Formula & Case & Method & Remark & E_TS(covered) − E_TS(clean), both relative to the gas phase [eV] \\
\hline
the reaction Ru(Me-amd)(CO)* → Ru(CO)* + Me-amd* on Ru(10-15) precovered with 11.8 O per nm² & 1.35 nm² cell, Me-amd: N,N'-dimethylacetamidinate & optB88-vdW//rev-vdW-DF2 & the same calculation in rev-vdW-DF2 missed its lab check on clean surfaces' barriers; the saddle has no imaginary mode on a rigid slab; the search may have missed a lower arrangement of the layer; DFT didn't follow the whole path; it binds differently on the clean surface & 2.95 \\